DFT results

CdIn4As4Se (R3m); r²SCAN+rVV10; bulk modulus B0 59 GPa